Calculated properties

At the r2SCAN+rVV10 on rescaled PBEsol geometries level, the (2 2 -1)-oriented surface of RuAl in Pm-3m, cubic (vicinal of (110), no reconstruction, 2nd-lowest-energy step termination at mid-range μ in PBEsol, lowest CN = 7 (Ru), Al step excess of −0.5 atoms per period over bulk and terrace contributions) (remark: not checked against measurements; run without spin, though a magnetic state lies lower) shows an E_vac − EF of 4.83 eV.

At the DFT-HSE06 level, the Fe–Al complex (Fe_i–Al_Si) in Si (charge +1, spin 2, about Cs symmetry, nucleus: Fe with 1 Al at 2.45 Å and 9 Si at 2.47 to 2.90 Å, part of the defect and with the most spin) (remark: transition-metal guests' couplings missed their lab check; the orbital term is left out, and may be large) shows a principal value of A(⁵⁷Fe) closest to zero of -9.42 MHz, a ⁵⁷Fe hyperfine principal value of intermediate magnitude of -9.92 MHz, a principal ⁵⁷Fe hyperfine coupling constant of largest magnitude of -19.7 MHz and a core-polarization contribution to the ⁵⁷Fe isotropic hyperfine coupling constant of -26.1 MHz.

At the ωB97M-V//r2SCAN+rVV10 level, the reaction Hf(NMe2)* + 3 F* → Hf vacancy + HfF3(NMe2)(g) at a top Hf atom (originally bonded to 6 F) on amorphous-phase HfF4 (cell area 1.39 nm²) (remark: not checked against measurements; one site of one small amorphous model) shows an etch product desorption energy of 3.38 eV.

According to r2SCAN+rVV10, the etch step CCl4(g) → CCl3 (on 1 Ga and 1 O) + Cl (on 2 Zn) (CCl4 breaking its C-Cl bond) on bare a-InGaZnO4 (cell area 1.16 nm²) (remark: one patch of a glass that a learned potential made; the saddle may be that of another motion) has a zero-point energy contribution to the activation energy from the adsorbed state of -0.01 eV and a zero-point energy correction to the transition-state energy, relative to the separated reactants of 0.01 eV.

At the DD-r2SCAN level, a substitutional Re impurity at the Al site (ReAl) in AlN (ground-state configuration in each charge state) (remark: not checked against measurements) shows a (+1/0) level relative to the valence band maximum of 3.74 eV, a shift per unit pressure of the (+1/0) defect level measured from the valence band edge, ET − EV of 1 meV/GPa and a shift per unit pressure of the (+1/0) trap depth measured from the conduction band edge, EC − ET of 43 meV/GPa.

According to HSE06 on r2SCAN geometries, an O atom (bonded to 2 In and 2 Zn; 2.92 Å from the defect) at an O vacancy holding two H (charge +2; as one H on metal and a hydroxyl; the missing O was bonded to 2 In and 2 Zn; nearest metals Zn at 2.0 Å, In at 2.1 Å, In at 2.6 Å, Zn at 3.0 Å and Zn at 3.0 Å) in amorphous InZnO_x (In/Zn = 1/2) (remark: such values missed their lab check; a learned potential made the glass) has a ¹⁷O quadrupolar coupling constant C_Q of 0.97 MHz.

According to r2SCAN+rVV10, the reaction Hf(OtBu)4 → C16H35HfO4* + H* (by C-H scission; Hf(OtBu)4 = tetrakis(tert-butoxo)hafnium) at a full inhibitor layer of acetylacetone (enol) (bound by Hacac → C5H7O2* + ½ H2; 2.7 per nm²), less one molecule per cell, on bare Cu(111) (1.48 nm² cell) (remark: not checked against measurements; the inhibitors move aside, over an unknown barrier) has an ETS relative to the separated reactants of 0.46 eV, an activation barrier relative to the adsorbed state of 1.51 eV, a ΔE‡ shift of the TS level by the inhibitor (inhibited − uninhibited, best site on each) of 0.80 eV and a ΔE_rxn (separated reactants → adsorbed products) of -0.30 eV.

According to rev-vdW-DF2//r2SCAN+rVV10, the etch step (*N)3SiF + HF(g) → (*N)2SiF2 + *NH (HF breaking the Si-N back bond) on amorphous Si3N4 with 4.3 F and 4.3 NH per nm² (at the Si that starts bonded to F at 1.58, N at 1.73, N at 1.77 and N at 1.80 Å, whose 1.80 Å bond breaks, 1.16 nm² cell) (remark: not checked against measurements; its edge-sharing tetrahedra may be unusually reactive; one patch of a glass that a learned potential made; one site of one small amorphous model; the surface is metastable, as it has a lower form) has a reaction energy from separated reactants to product of -1.81 eV.

According to HSE06-D3(BJ) on r2SCAN+rVV10 geometries, a parallel bilayer of WSe2 in AbA BcB stacking (under a vertical pressure of 0.5 GPa, sites lettered from the bottom, anions in capitals) (remark: not checked against measurements) has a change in electrostatic potential from the bottom vacuum to the top vacuum of -51.4 mV.

At the optB88-vdW//rev-vdW-DF2 level, the HCl adsorbate on a Mo/Si-terminated (110) slab of tetragonal MoSi2 (remark: the same calculation in rev-vdW-DF2 missed its lab check on binding energies; some starts fell apart, so it may be short-lived) shows a harmonic free energy of adsorption at 10 Pa and 200 °C of 0.51 eV, a harmonic free energy of adsorption at 10 Pa and 300 °C of 0.71 eV and a harmonic free energy of adsorption at 10 Pa and 400 °C of 0.91 eV.

At the r2SCAN ΔSCF on r2SCAN+rVV10 geometries level, a surface Si atom (bonded to O and 2 C, and to F of the adsorbate; 1.5 Å below the adsorbate-free surface's top heavy atom) beside reacted XeF2 (split into Xe (with no bond to the surface), F (on Si) and CH3F (with CH3 from the slab, with no bond to the surface)) on (101) surface of α-cristobalite SiO2 bearing 2.4 trimethylsiloxy and 2.4 OH groups per square nanometer (adsorbed at a surface density of 0.61 × 10¹⁴ per cm²) (remark: its lab check passed, but had no case like this; one of several forms of this termination; other products may be lower) shows a Si 2p3/2 BE (vs. E_vac of the adsorbate-free surface, one-point calibration to experiment) of 106.91 eV, a binding energy offset of the silicon 2p3/2 photoemission peak from the substrate's own peak of -0.94 eV, an initial-state part of BE(Si 2p3/2) − BE(substrate Si 2p3/2) of -0.92 eV and a final-state contribution to the Si 2p3/2 core-level shift relative to the substrate peak of -0.02 eV.

According to HSE06 ΔSCF on r2SCAN+rVV10 geometries, the hydroxylated monoclinic HfO2(-111) surface (2.3 terminal OH/nm², 2.3 bridging OH/nm²) (remark: its lab check passed, but had no case like this) has a vacuum-referenced O 1s XPS binding energy of the interior component at a depth of roughly 5 Å (calibrated to a single measured peak) of 535.20 eV.

At the rev-vdW-DF2 level, an adlayer of TiCp on Al-terminated γ-TiAl(110) (A = 1.37 nm²) (remark: not checked against measurements; at best metastable in rev-vdW-DF2; a forced packing, past saturation) shows a mean reaction energy per adsorbate for forming the adlayer from Ti(s), CH4(g) and H2(g), at 5.8 nm⁻² of 5.27 eV.

According to CCSD(T)//PBE0-D3(BJ), the gas-phase reaction PH2(tBu) + NH3 → PH2(NH2) + isobutane (remark: not checked against measurements; the barrier from the reactants' complex may be much higher) has a one-step activation enthalpy at 298 K relative to the separated reactants of 290.4 kJ/mol.

At the PBEsol on r2SCAN+rVV10 geometries level, N-doped 180° (010) domain wall (N on the O site) in the polar orthorhombic Pca2_1 phase of HfO2 (tetragonal mode in phase across the wall, in-register polar layers, -1 charge state, defect position (0.25, 0.75, 0.25) in nonpolar parent cell units, O site of coordination number 3, one defect every 53 Å² of wall, non-crossing wall motion (O within its cation tetrahedron)) (remark: not checked against measurements) shows an activation energy for motion of an equal area of pristine domain wall of 0.234 eV.

At the PBEsol + Boltzmann transport with a constant mean free path level, NaAuSn in Pnma (r2SCAN structure, axes b < a < c) (remark: not checked against measurements) shows a relative resistivity change in a transverse magnetic field (orbital effect, averaged over three axes, B times mean free path of 100 T nm) of 1.5 %, a relative resistivity change in a transverse magnetic field (orbital effect, averaged over three axes, B times mean free path of 1000 T nm) of 40 %, an orbital magnetoresistance with field parallel to current (average of three axes, B times mean free path = 100 T nm) of 0.70 % and an orbital magnetoresistance with field parallel to current (average of three axes, B times mean free path = 1000 T nm) of 12 %.

According to PBEsol on r2SCAN geometries, Hf diffusion via vacancies in CuAl2 in I4/mcm, tetragonal (substitutional on the Al site, paired with V_Al) (remark: the same calculation in r2SCAN missed its lab check) has an activation energy of diffusion at a fixed vacancy concentration of 0.57 eV.

According to DFT-r2SCAN, Si3Ge (P-4m2) with N on 2.08% of the Si sites (7.5×10²⁰ cm⁻³) (ordered alloy, periodic array of neutral dopants, site beside 4 Si, at the undoped r2SCAN lattice, lowest competing form, site symmetry -42m) (remark: not checked against measurements) has an energy relative to the preferred form with site symmetry m of 0.32 eV, a mean bond distance between the nitrogen atom and its first neighbours of 2.040 angstrom and a N off-center displacement of 0.00 angstrom.

According to r2SCAN+rVV10, the enol of pentane-2,4-dione adsorbed on the clean (111) face of Cu2O (adsorbed without dissociation, 0.81/nm²) has an adsorption energy, defined as E(adsorbate/surface) − E(surface) − E(free adsorbate) of -1.45 eV.

At the HISS level, the vacancy–N complex (VGe–NGe) in Ge (overall spin moment 0 μB when the defect charge is -1, 1 μB when it is -2) (remark: the spin is unsure; other motions may carry the capture; such barriers missed their lab check, and real ones can be far lower) shows a Marcus-theory energy barrier to hole capture, initial charge -2 of 0.42 eV.

According to DD-RSH-CAM, interstitial Cl (Cl_i) in rhombohedral MoS2 (remark: a lower state may be missing; this method missed its lab check) has a maximum stable charge state, q_max of 1 e and a lowest stable charge state of -1 e.

According to RPBE//r2SCAN+rVV10, the ligand transfer F* + AlCl(CH3)2 → CH3* + AlFCl(CH3), which hands CH3 to a top Al atom (originally bonded to 3 O and 3 F) on fluorinated α-Al2O3(0001), with 15.3 F per nm² (1.37 nm² cell) (remark: not checked against measurements) has an adsorption energy before reaction (negative if bound) of 0.21 eV and an energy change of reaction at infinite separation of reactants and products, using the lowest-energy form of the surface found of 1.14 eV.

At the LAK on r2SCAN geometries level, a Zn atom (neighbours O at 1.86, 1.93 and 1.96 Å; nearest metal Ga at 2.52 Å; 2.68 Å from the defect) at an O vacancy holding one H (charge 0; as H on metal; the missing O was bonded to 1 Ga and 3 Zn; nearest metals Ga at 1.7 Å, Zn at 2.2 Å, Zn at 2.3 Å, Zn at 2.7 Å and Zn at 3.3 Å) in amorphous GaZnO_x (Ga/Zn = 1/5) (remark: a learned potential made the glass; it may ionize in a larger cell; this form is never the stable one in HSE06) shows a s-projected atomic spin population (PAW sphere) of 0.029 electrons, an α minus β p-electron population in the atom's PAW sphere of 0.054 electrons and an atomic d spin population ρd within the PAW radius of 0.023 electrons.

At the DFT (LDA) level, a parallel bilayer of Bi2Se3 on InSe in AbbA CaBcA stacking (stacking listed bottom to top, anions in uppercase, layers strained to a common in-plane lattice constant) (remark: not checked against measurements) shows an Ev vs. top-surface vacuum level of -5.674 eV and a conduction band edge with respect to the vacuum level above the slab of -5.075 eV.